According to r²SCAN+U, MgFe$_3$Ge$_2$O$_8$ [R$\bar{3}$m, #166] has an OH adsorption free energy of -0.73 eV.